DFT results

* Al3Si9O3N13 (Pm, No. 6): r2SCAN cell volume per atom 10.7 A^3/atom